Calculated properties

The reaction N-H* + Ru(cymene)(chd) → N-Ru(cymene)(chd·H)* (Ru(cymene)(chd) = (1,3-cyclohexadiene)(p-cymene)ruthenium) at a full inhibitor layer of acetic acid (bound by AcOH + NH2* → C2H3O2* + NH3; 4.3 per nm²), less one molecule per cell, on non-crystalline Si3N4 with 4.3 surface NH2 and 4.3 surface NH per square nanometer (supercell area 1.16 nm², p_gas = 10 Pa) was studied in transition-state theory on optB88-vdW//r2SCAN+rVV10 (remark: not checked against measurements; a spectator ligand has slipped on or left its metal; an unconfirmed saddle; its edge-sharing tetrahedra may be unusually reactive; one patch of a glass that a learned potential made; the product can fall back, so it assumes a further step that takes 1 s; the slab has a lower form; with estimated vibrations), where its lg(r_net / s⁻¹) per site, competing pathways excluded, T = 150 °C equals -14.5, its lg(r_net / s⁻¹) per site, competing pathways excluded, T = 250 °C equals -14.5 and its lg(r_net / s⁻¹) per site, competing pathways excluded, T = 350 °C equals -14.5.

The reaction O-H* + MoCp2H2 → O-MoH2(C5H5)* + CpH (MoCp2H2 = bis(cyclopentadienyl)dihydridomolybdenum) at a full inhibitor layer of aniline (bound by aniline + OH* → C6H6N* + H2O; 4.5 per nm²) on amorphous Al2O3 with 7.2 OH per nm² (1.11 nm² cell, gas at 10 Pa) was studied in transition-state theory on r2SCAN+rVV10 (remark: not checked against measurements; from a constrained structure, not a true saddle; one patch of a glass that a learned potential made; the final products' energy is unknown; the slab has a lower form; with estimated vibrations), where its lg(r_net / s⁻¹) per site, competing pathways excluded, T = 150 °C equals -87.3, its lg(r_net / s⁻¹) per site, competing pathways excluded, T = 250 °C equals -70.8 and its lg(r_net / s⁻¹) per site, competing pathways excluded, T = 350 °C equals -59.5.

Within transition-state theory on optB88-vdW//r2SCAN+rVV10, the reaction Si(nPr)(OMe)3 → C6H15O3Si* + H* (by C-H scission, with the H going to the surface's N; Si(nPr)(OMe)3 = trimethoxy(propyl)silane) on bare (100) face of TiN (supercell area 1.16 nm², p_gas = 10 Pa) (remark: r2SCAN+rVV10 missed its lab check on sticking probabilities; crowded by its periodic images; the product can fall back, so it assumes a further step that takes 1 s; with estimated vibrations) is found to have a lg(r_net / s⁻¹) per site, competing pathways excluded, T = 150 °C of -13.7, a lg(r_net / s⁻¹) per site, competing pathways excluded, T = 250 °C of -10.7, a lg(r_net / s⁻¹) per site, competing pathways excluded, T = 350 °C of -10.4 and a lg(r_net / s⁻¹) per site, competing pathways excluded, T = 450 °C of -11.2.

Within transition-state theory on r2SCAN+rVV10, the reaction [C4H9S]* + Mo(MeCp)(CO)2(NO) → [C4H9S]Mo(MeCp)(CO)(NO)* + CO (Mo(MeCp)(CO)2(NO) = dicarbonyl(methylcyclopentadienyl)(nitrosyl)molybdenum) at a full inhibitor layer of butanethiol (bound by BuSH → C4H9S* + ½ H2; 5.9 per nm²) on bare Mo(110) (1.54 nm² cell, gas at 10 Pa) (remark: not checked against measurements; from a constrained structure, not a true saddle; the final products' energy is unknown; with estimated vibrations) is found to have a lg(r_net / s⁻¹) per site, competing pathways excluded, T = 150 °C of -62.1, a lg(r_net / s⁻¹) per site, competing pathways excluded, T = 250 °C of -51.0 and a lg(r_net / s⁻¹) per site, competing pathways excluded, T = 350 °C of -43.5.

The reaction O-[C4H12NSi]* + Ta(NMe2)5 → O-Ta(NMe2)4* + [C4H12NSi]NMe2 (Ta(NMe2)5 = pentakis(dimethylamido)tantalum) at a full inhibitor layer of bis(dimethylamino)dimethylsilane (bound by SiMe2(NMe2)2 + H* → SiC4H12N* + C2H7N; 0.7 per nm²) on methylated amorphous SiO2 with 2.8 × 10¹⁴ Si-CH3/cm² and 1.4 × 10¹⁴ OH/cm² (SiOCH model) (supercell area 1.45 nm², p_gas = 10 Pa) was studied in transition-state theory on optB88-vdW//r2SCAN+rVV10 (remark: not checked against measurements; a higher saddle may lie on the way; from a constrained structure, not a true saddle; one patch of a glass that a learned potential made; the slab may have a lower form; with estimated vibrations), where its lg(r_net / s⁻¹) per site, competing pathways excluded, T = 150 °C equals -26.8, its lg(r_net / s⁻¹) per site, competing pathways excluded, T = 250 °C equals -22.1 and its lg(r_net / s⁻¹) per site, competing pathways excluded, T = 350 °C equals -18.8.

Within transition-state theory on r2SCAN+rVV10, the reaction [C7H5O]* + Ru(tmm)(CO)3 → [C7H5O]Ru(tmm)(CO)2* + CO (Ru(tmm)(CO)3 = tricarbonyl(trimethylenemethane)ruthenium) at a full inhibitor layer of benzaldehyde (bound by benzaldehyde → C7H5O* + ½ H2; 2.5 per nm²), less one molecule per cell, on pristine Ru(0001) (supercell area 1.57 nm², p_gas = 10 Pa) (remark: not checked against measurements; with estimated vibrations) is found to have a lg(r_net / s⁻¹) per site, competing pathways excluded, T = 150 °C of -12.2, a lg(r_net / s⁻¹) per site, competing pathways excluded, T = 250 °C of -10.1 and a lg(r_net / s⁻¹) per site, competing pathways excluded, T = 350 °C of -8.7.

The reaction HfCp2Cl2 → Hf(C5H5)2Cl* + Cl* (HfCp2Cl2 = dichlorobis(cyclopentadienyl)hafnium) on bare W(110) (1.13 nm² cell, gas at 10 Pa) was studied in transition-state theory on r2SCAN+rVV10 (remark: this method missed its lab check on sticking probabilities; an upper limit; no saddle was found; the adsorbed molecule has a nearly broken bond), where its lg(r_net / s⁻¹) per site, competing pathways excluded, T = 150 °C equals 4.1, its lg(r_net / s⁻¹) per site, competing pathways excluded, T = 250 °C equals 4.1, its lg(r_net / s⁻¹) per site, competing pathways excluded, T = 350 °C equals 4.0 and its lg(r_net / s⁻¹) per site, competing pathways excluded, T = 450 °C equals 4.0.

The reaction Hf(NMe2)4 → C8H23HfN4* + H* (by C-H scission; Hf(NMe2)4 = tetrakis(dimethylamido)hafnium) at a full inhibitor layer of butanethiol (bound by BuSH → C4H9S* + ½ H2; 6.1 per nm²) on pristine Co(0001) (supercell area 1.47 nm², p_gas = 10 Pa) was studied in transition-state theory on rev-vdW-DF2//r2SCAN+rVV10 (remark: not checked against measurements; a surface atom is drawn up, over an unknown barrier; from a constrained structure, not a true saddle; the final products' energy is unknown; with estimated vibrations), where its lg(r_net / s⁻¹) per site, competing pathways excluded, T = 150 °C equals -65.8, its lg(r_net / s⁻¹) per site, competing pathways excluded, T = 250 °C equals -54.3 and its lg(r_net / s⁻¹) per site, competing pathways excluded, T = 350 °C equals -46.4.